First-principles data

[RPBE ΔSCF on r2SCAN+rVV10 geometries] bare TiN(100) surface, C atom (in C10H24N3W; bonded to 3 H and C; one of 6 alike) of the adsorbed product of the step W(NtBu)2(NMe2)2 → W(NtBu)2(NMe2)* + NMe2*, at a coverage of 0.86/nm² (remark: its lab check passed, but had no case like this; the product may have lower forms; the hole is probably overscreened in this small cell): C 1s binding energy (referenced to the Fermi level, calibrated to one measured line) = 285.53 eV
[r2SCAN+rVV10] α-cristobalite SiO2(101) slab with 4.9 single Si–OH groups per square nanometer of surface, reaction O-SnMe3* + H2O → O-SnMe2(OH)* + CH4 (co-reactant's ligand exchange; following O-H* + SnMe4 → O-SnMe3* + CH4; the grafted Sn is bonded to one O of the surface), 1.63 nm² supercell (remark: charges from the smooth valence density): Bader charge on the reacting Sn atom in the transition state = 1.92 e, Bader charge on the reacting C atom in the transition state = -0.41 e, Bader charge on the reacting O atom in the transition state = -1.33 e, Bader charge on the reacting H atom in the transition state = 0.50 e
[HSE06-D3(BJ) on r2SCAN+rVV10 geometries] a bilayer of PtSSe (S-Pt-Se from the bottom) on PtS2 midway between AbC AbC and AbC BcA stacking, sites lettered from the bottom, anions in capitals, strained to a common lattice (remark: not checked against measurements): potential step (top vacuum minus bottom vacuum) = 753.6 mV
[DFT-HSE06] alpha-Al2O3, zirconium-carbon pair (ZrAl–CAl), charge -1, spin 1/2, about C1 symmetry, nucleus: Zr with 7 O at 1.91 to 2.82 Å and 1 C at 2.24 Å, part of the defect, 2.24 Å from the atom with the most spin (remark: this charge is never the stable one; the isotropic part is numerically unsure by about 3 MHz; the isotropic part lacks core polarization): ⁹¹Zr isotropic hyperfine coupling constant = -19.7 MHz
[LAK on r2SCAN geometries] amorphous In-Ga-Zn oxide (In:Ga:Zn = 1:1:2), O atom (bonded to 2 In and 1 Zn; 3.69 Å from the defect) at an O vacancy with one H 4.3 Å away (charge -1; as H on metal; the missing O was bonded to 2 In and 2 Zn; the metals nearest to the vacant site are In at 1.7 Å, Zn at 1.9 Å, Zn at 2.0 Å, Zn at 2.6 Å and Zn at 3.3 Å) (remark: such values missed their lab check; a learned potential made the glass; it may ionize in a larger cell; metals trap two of the electrons, and in HSE06 such forms are almost never as stable as charge +1; includes a lasting rearrangement of the glass; the sign means little, as η is near 1): ¹⁷O C_Q = 2.69 MHz
[HSE06-D3//r2SCAN+rVV10] NH2 on the fully Ge–H terminated Ge(110) surface, coverage 0.74 per nm², reacted: NH3 (with H from the surface, unbound) (remark: not checked against measurements; other products may be lower): adsorption energy of the reacted state relative to the gas-phase molecule (negative if exothermic) = -1.91 eV
[r2SCAN ΔSCF on r2SCAN+rVV10 geometries] bare C54-TiSi2(001), O atom (in C6MoO5; bonded to C; one of 4 alike) of reacted Mo(CO)6 (split into C6MoO5 (on Si and Ti) and O (on Si and Ti)), coverage 0.64 per nm² (remark: not checked against measurements; the thin slab distorts; the surface is metastable, as it has a lower form; other products may be lower): O 1s XPS chemical shift (work function of the adsorbate-free surface added) from O bound to C in gas-phase molybdenum hexacarbonyl = -3.47 eV, initial-state part of the O 1s shift (relative to O bonded to C in gaseous hexacarbonylmolybdenum, after adding the adsorbate-free surface's work function) = -1.23 eV, final-state (screening) part of the O 1s shift (relative to O bonded to C in gaseous hexacarbonylmolybdenum, after adding the adsorbate-free surface's work function) = -2.24 eV
[DFT-PBEsol] Mn at the Σ19 (331)[1-10] symmetric tilt grain boundary in fcc Cu, substituting for Cu, 0.9 solute atoms per nm²: magnetic moment at the Mn solute site = 3.62 μB
[RPBE on rescaled r2SCAN geometries] single O atom inserted into amorphous Mo2C, in one cell, at the highest saddle of the easiest endless path, with nearby atoms Mo 1.96, Mo 1.99, Mo 2.16, C 2.24, Mo 2.40 Å away, without zero-point energy (remark: not checked against measurements; a most stable site has a host atom moved to another place, and a lower one may have been missed; for H in metallic glasses such barriers are mostly above the measured ones; a learned potential made the glass): diffusion energy barrier = 2.48 eV
[harmonic transition-state theory on r2SCAN+rVV10//rev-vdW-DF2] reaction AlH3(N(CH3)3)* → AlH2(N(CH3)3)* + H* on Mo(110) precovered with 2.3 (Cp) per nm², surface cell area 1.75 nm² (remark: the same calculation in rev-vdW-DF2 missed its lab check on clean surfaces' barriers; it may split as it lands; may be too fast, as any rise to the separated fragments isn't counted): log₁₀ of the forward rate constant k_f (s⁻¹) at 200 °C = 12.5, log₁₀ of the forward rate constant k_f (s⁻¹) at 300 °C = 12.7, log₁₀ of the forward rate constant k_f (s⁻¹) at 400 °C = 12.8
[rev-vdW-DF2 on r2SCAN+rVV10 geometries] a-La2Si2O7, one H2O molecule, guest in the most stable position of one cell, its centre 2 Å from the nearest atom of the empty glass, nearest guest–host pair H–O at 1.51 Å (remark: not checked against measurements; a learned potential made the glass; bonds of the glass change; for the intact gas, which may also react with the glass): solution energy (relative to the free gas, negative if bound) = -0.89 eV
[DFT-r2SCAN] amorphous Ga2O3, O atom (bonded to 3 Ga; 2.53 Å from the defect) at interstitial H (charge -1; as H on metal; nearest metals Ga at 1.6 Å, Ga at 1.8 Å, Ga at 2.8 Å, Ga at 2.9 Å and Ga at 3.0 Å) (remark: not checked against measurements; a learned potential made the glass; usually not the lowest form at this charge; without the cell's charged background, about 0.2 eV higher per unit of positive charge; with the core hole its sign may differ): initial-state O 1s core-level binding energy shift relative to the O average in the defect-free film = -0.50 eV, O 1s binding energy shift in the initial-state approximation, relative to the same atom without the defect = -0.22 eV
[DFT-PBEsol] a-Ru48Al12C40, formed by rapid cooling of the melt (remark: some light atoms bonded to each other; a learned potential made the glass): electronic DOS N(ε_F) per atom = 0.47 states/(eV atom)
[r2SCAN+rVV10] Y-doped polar orthorhombic ZrO2 (Pca2₁) with Y on 12.5% of cation sites and charge-compensating vacancies on 3.12% of O sites, (001) film, -2% biaxial strain, Zr28Y4O62 SQS cell, single domain, axis 1 = long axis, axis 3 ∥ P (fluorite reference) (remark: not checked against measurements; a more distorted form of the stress-free polar phase is lower; linear only in small strains): e31 = 3.86 C m⁻², e32 = -2.40 C m⁻², e15 = 0.30 C m⁻², e24 = 1.09 C m⁻²
[r2SCAN ΔSCF] Mo(110)/m-HfO2(010)/Mo(110) MIM structure with 5.6 added oxygen atoms per nm², O atom (bonded to 1 Mo at 2.01 Å and 2 Hf at 2.03 to 2.05 Å; 2.9 Å from the defect's centre; 1.9 Å into the monoclinic HfO2(010) from the electrode's outer plane) at N on O's site (1.7 Å into the monoclinic HfO2(010) from the electrode's outer plane) in a stack (remark: atoms' shifts narrowly missed their lab check; one small model of the interface; the oxide's binding energies are probably too high): O 1s BE (vs. E_F, calibrated to one measured line) = 529.97 eV
[PBEsol on HSE06 geometries] wurtzite AlN, vacancy-yttrium pair (VN–YAl), charge +2, spin 1/2, about Cs symmetry, nucleus: Al with 4 N at 1.88 to 1.94 Å, 2.95 Å from the atom with the most spin, mean of 2 alike (remark: rough, as it's sensitive to the k-mesh; the isotropic part lacks core polarization): a_iso(²⁷Al) = 14.0 MHz, ²⁷Al anisotropic hyperfine constant b (A∥ = a + 2b) = 0.62 MHz
[r2SCAN on r2SCAN+rVV10 geometries] GaAs(110) with 1 ML of OH on Ga and 1 ML of H on As (1 ML = one per top-layer atom of that element), surface O atom (bonded to Ga, and to Zn of the adsorbate; 0.1 Å above the adsorbate-free surface's top heavy atom) beside the adsorbed product of the step O-H* + ZnEt2 → O-ZnEt* + C2H6, at a coverage of 0.74/nm² (remark: the surface is metastable, as it has a lower form; the product may have lower forms): net Bader charge of the oxygen atom in the ground state = -1.23 e, final-state Bader charge of O, including the core-hole charge = -0.75 e
[LAK on r2SCAN geometries] amorphous In-Ga-Zn-O (In:Ga:Zn = 2:1:2), Zn atom (with a share of the trapped electrons; neighbours O at 1.95, 2.00 and 2.24 Å; nearest metal In at 2.56 Å; 4.37 Å from the defect) at interstitial H (charge -1; as a hydroxyl; nearest metals Zn at 2.4 Å, Zn at 2.5 Å, In at 2.7 Å, In at 2.9 Å and In at 3.0 Å) (remark: such values missed their lab check; a learned potential made the glass; it may ionize in a larger cell; metals trap two of the electrons, and in HSE06 such forms are almost never as stable as charge +1; includes a lasting rearrangement of the glass): ⁶⁷Zn quadrupolar coupling constant C_Q = 21.8 MHz, asymmetry η_Q of the quadrupole coupling tensor = 0.15
[DD-PBE0 on HSE06 geometries] diamond cubic Si [Fd-3m], Au on Si's site next to Ga on Si's site, charge +1, spin 1/2, about Cs symmetry, nucleus: Si with 3 Si at 2.33 to 2.37 Å and 1 Au at 2.44 Å, 4.09 Å from the atom with the most spin, mean of 2 alike (remark: rough, as it's sensitive to the k-mesh; the isotropic part lacks core polarization): isotropic ²⁹Si hyperfine parameter A_iso = -14.3 MHz, ²⁹Si dipolar hyperfine coupling T (A∥ = a_iso + 2T) = -8.19 MHz
[r2SCAN + T-matrix and Boltzmann transport] zinc-blende AlAs, fluorine at an interstitial site (F_i), -1 charge state, excluding phonon scattering by free carriers (remark: this method missed its lab check on dopants that give free carriers; the defect's scattering is probably a little low): phononic thermal conductivity at room temperature with 1 × 10¹⁷ defects per cubic centimeter = 100 W/(m·K), lattice thermal conductivity κ_L (300 K, 1e18 defects/cm³) = 98.3 W/(m·K), lattice thermal conductivity at room temperature for a defect concentration of 1 × 10¹⁹ cm⁻³ = 83.5 W/(m·K), lattice thermal conductivity at room temperature for a defect concentration of 1 × 10²⁰ cm⁻³ = 45.1 W/(m·K), phonon thermal conductivity at room temperature and a defect density of 1 × 10²¹ cm⁻³ = 17.5 W/(m·K)
[DD-PBE0 on HSE06 geometries] monoclinic O2Zr [P2_1/c, no. 14], tantalum-chlorine pair (TaZr–ClO), charge 0, spin 1, on the O site with 3 Zr at a mean 2.09 Å, about C1 symmetry, nucleus: Zr with 7 O at 2.05 to 2.28 Å, 3.19 Å from the atom with the most spin (remark: hardly checked against measurements for such a metal; the isotropic part lacks core polarization): ⁹¹Zr dipolar hyperfine term T (A∥ = a_iso + 2T) = -1.06 MHz
[DFT-HSE06] cubic O3Y2 [Ia-3, no. 206], zirconium-zirconium pair (ZrY–ZrY), lowest-energy configuration for each charge state (remark: the pair may not be bound; not checked against measurements): Ω_rel for q = +2 with E_F at the valence-band maximum = -13.9 Å3, relaxation volume ΔV_rel of the +2 charge state, Fermi energy at the conduction band edge = -4.6 Å3, minimum dE_f/dε over defect orientations for biaxial tensile strain in the (001) plane, q = +2, E_F at the VBM = 127 meV/%, largest (most positive) strain derivative of the formation energy among defect orientations, (001) biaxial tension, charge state +2, Fermi level at the valence band maximum = 136 meV/%, dE_f/dε for uniaxial stress ∥ [110] (ε > 0 in tension, q = +2, E_F = E_VBM, min. over orientations) = 36 meV/%, max ∂E_form/∂ε for [110] uniaxial stress, tension positive, maximum taken over orientations, charge state q = +2, ε_F = VBM = 66 meV/%
[transition-state theory with Eckart tunneling on ωB97M-V//ωB97X-D3(BJ)] gas-phase reaction Hf(CH3O)3Cp + HOSiH2OSiH2OH → Hf(OSiH2OSiH2OH)(CH3O)3 + CpH, second reactant: a molecular model of a pair of neighbouring silanols; surface modeled: silica (remark: not checked against measurements; a proton relay through the neighboring OH wasn't searched, and can be far lower; another of the model's groups binds in the highest saddle, which may lie too low): log10(k_∞/k_coll) at 200 °C = -6.8
[HSE06 (relaxed in HSE06)] interstitial H in amorphous In-Sn oxide (In:Sn = 5:1), 155-atom sample no. 6, Fermi level at the conduction band minimum, against ½H2 (remark: a learned potential made the glass; not checked against measurements): formation energy E^f[X^q] of the lowest-energy site, q = +1 = -1.70 eV, lowest formation energy over sites at charge -1, considering only hydride configurations at -1 = 1.31 eV
[r2SCAN + T-matrix and Boltzmann transport] sphalerite TeZn, phosphorus-on-tellurium substitution (PTe), N_defect = 1e20 cm^-3, charge state -1, free-carrier scattering omitted (remark: this method missed its lab check on dopants that give free carriers; the defect's scattering is probably a little low): κ_L at 200 K = 20.9 W/(m·K), κ_L at 400 K = 10.7 W/(m·K), κ_L at 600 K = 6.82 W/(m·K)
[DFT-r2SCAN] a Ga vacancy with added 3 H near the interface of pseudomorphic Al0.25Ga0.75N on GaN(0001), 4.2 Å into the Al0.25Ga0.75N from interface 1, the Ga face, (0001), of GaN against Al0.25Ga0.75N (remark: one site in one model; the defect moves or rebonds away from this site; not checked against measurements): energy released on binding 3 free H atoms, E_F = E_VBM of GaN = 13.70 eV
[PBEsol on r2SCAN geometries] CW [P-6m2, no. 187], solute Pt atoms, chemical potentials bounded by the elemental phases or spontaneous vacancy formation, competing compounds not considered (remark: the same calculation in r2SCAN missed its lab check): equilibrium activation energy Q for diffusion via W vacancies in the W-rich limit, measured from its lowest-energy site = 10.03 eV, Q (V_W mechanism, equilibrium, C-rich, from the most stable site) = 9.53 eV
[DFT-r2SCAN] HfC [Fm-3m], Cd migration by the vacancy mechanism, on C's site, paired with a vacancy of C: local magnetic moment on Cd in the most stable configuration = 0 μB, relaxation volume Ω_rel of the lowest-energy state = 17.8 Å3, shortest Cd–Hf interatomic distance in the most stable configuration = 2.59 Å, shortest Cd–C interatomic distance in the most stable configuration = 3.27 Å
[TASK] O_C–H complex near the interface between SiO2 and the polar faces of 4H-SiC, interface 1 (SiO2 on the silicon face, (0001), of 4H-SiC), 4.2 Å into the 4H-SiC (remark: one site in one model; the same calculation in HSE06 missed its lab check): defect level (+1/0) above E_V of 4H-SiC = 2.65 eV, defect level (0/-1) above E_V of 4H-SiC = 2.48 eV
[rev-vdW-DF2] Hf(NH)Cl* → HfCl* + NH* on Hf/N-terminated HfN(100) (remark: this method missed its lab check): activation energy (E_a) relative to the adsorbed reactant state = 2.59 eV
[r2SCAN on HSE06 geometries] hexagonal La2O3, nitrogen-fluorine pair (NO–FO), charge -1, spin 1/2, on the O site with 6 La at a mean 2.73 Å and the O site with 4 La at a mean 2.39 Å, about Cs symmetry, nucleus: La with 1 N at 2.30 Å and 6 O at 2.38 to 2.83 Å, 6.69 Å from the atom with the most spin (remark: this charge is never the stable one; the defect's images may have set the spin's place): spin-up minus spin-down electron count in the atom's Voronoi cell = 0.013 electrons
[harmonic transition-state theory on r2SCAN+rVV10//rev-vdW-DF2] surface reaction Si2H6(ad) → SiH3SiH2(ad) + H(ad) on the Si termination of tetragonal WSi2(112) in the presence of preadsorbed Si (14.5 atoms per nm²), surface cell area 1.24 nm² (remark: the same calculation in rev-vdW-DF2 missed its lab check on clean surfaces' barriers; the surface itself rearranges; the layer rearranges into a lower form than its reference; the search may have missed a lower arrangement of the layer): reactive sticking coefficient at 300 °C (log10) = -0.8